| Crystal | Space group | System | Theory | Remark | Result |
|---|---|---|---|---|---|
| *CHCHCCHCH → *CHCHCCHC + *H on NiAl(100) (Al-terminated) | - | - | harmonic transition-state theory on optB88-vdW//rev-vdW-DF2 | the same calculation in rev-vdW-DF2 missed its lab check on barriers | log10 of the forward rate constant in s⁻¹ (200 °C) -8.1; log10 of the forward rate constant in s⁻¹ (300 °C) -4.4; log10 of the forward rate constant in s⁻¹ (400 °C) -1.8; log10 of the backward rate constant in s⁻¹ (300 °C, per site at unit coverages) 2.1 |
| gaseous AsH(NEtMe)2 | - | name: bis(ethylmethylamino)arsine | G0W0@ωB97X-D3(BJ)//ωB97X-D3(BJ) | not checked against measurements | binding energy of occupied level 15 (counted from the highest, with levels of like energy grouped) 20.5 eV; binding energy of occupied level 16 (counted from the highest, with levels of like energy grouped) 21.7 eV; binding energy of occupied level 17 (counted from the highest, with levels of like energy grouped) 22.0 eV; binding energy of occupied level 18 (counted from the highest, with levels of like energy grouped) 23.9 eV; binding energy of occupied level 19 (counted from the highest, with levels of like energy grouped) 27.6 eV |
| Ru(EtCp)2 adsorbed on Ru(0001) precovered with 7.5 CO per nm² | - | simulation cell of 1.59 nm² in the surface plane | rev-vdW-DF2 | this method missed its lab check on clean surfaces | adsorption energy (negative if bound) -1.91 eV; change in adsorption energy from the clean surface (positive if weaker) -0.46 eV |
| PSG with a 1:8 P:Si atomic ratio (modeled as Si<sub>32</sub>P<sub>4</sub>O<sub>74</sub>) | - | reaction P=O + HCl → P(Cl)-OH of one molecule with one P=O bond, at one representative 1.45 Å bond, attacked P with P–O bond lengths of 1.45, 1.55, 1.55 and 1.59 Å, double-bonded O bound to 1 P | transition-state theory on r2SCAN+rVV10 | not checked against measurements; the glass is a bond-switching model; rough, as the saddle's unstable mode wasn't resolved; no tunnelling or back reaction | log10 of the prefactor in s⁻¹ (including the zero-point term, 25 °C) 11.3; log10 of the rate constant in s⁻¹ (once the molecule is beside the bond, 400 °C) 0.8; log10 of the rate per bond in s⁻¹ (in equilibrium with the gas at 1 bar, 400 °C) -4.5; log10 of the prefactor in s⁻¹ (including the zero-point term, 400 °C) 12.0; log10 of the rate constant in s⁻¹ (once the molecule is beside the bond, 900 °C) 5.8; log10 of the rate per bond in s⁻¹ (in equilibrium with the gas at 1 bar, 900 °C) -0.3 |
| Mo | Im-3m, No. 229 | I randomly substituted for Mo, 6.0 for every 100 atomic sites of the perfect crystal | GGA-PBEsol | - | density of states at the Fermi level 0.65 states/(eV atom) |
| clean InAs(111)B-2×2 | - | neutral Sb atom on As's site, 1.92 nm² cell | r2SCAN+rVV10 | this method missed its lab check | segregation energy from the fifth atomic layer to an adatom's place (negative if favourable) -0.43 eV; segregation energy from the fifth atomic layer to the top atomic layer (a site that bears an adatom) (negative if favourable) -0.11 eV; segregation energy from the fifth atomic layer to the top atomic layer (a threefold site) (negative if favourable) -0.23 eV; segregation energy from the fifth atomic layer to the third atomic layer (negative if favourable) -0.03 eV |
| amorphous Ga-Zn mixed oxide with a molar Ga-to-Zn ratio of 1:2 | - | Zn atom (bonded to 4 O at 1.92 to 2.09 Å), undefected host, quenched structure no. 5 | r2SCAN with semicore states | such values missed their lab check; a learned potential made the glass | quadrupole coupling C_Q of ⁶⁷Zn 17.8 MHz |
| unsupported 6-cation-layer HfO<sub>2</sub> (-111) slab cleaved from the monoclinic P21/c phase | - | adsorbate-free, 1 Mg substituted for Hf and 1 O removed per 44 Å² cell, Mg one cation layer below the outermost | r2SCAN+rVV10 | this method missed its lab check; includes a move of the O vacancy to the surface | segregation energy from the film's middle (negative if favorable) -0.770 eV per Mg |